Calculated properties

- α-quartz SiO2(0001) at a coverage of 9.7 F nm⁻², etch step (*O)SiF3 + H(g) → *O• + SiHF3(g) (H• breaking the last Si-O back bond, from the Si side; once the site has reacted with 1 HF), 1.44 nm² cell: r²SCAN+rVV10 Si-H distance at the transition state (a bond that the reaction forms) 1.51 Å, scissile Si–O bond length in the transition structure 1.86 angstrom, lower bound on the magnitude of the TS imaginary frequency 452 1/cm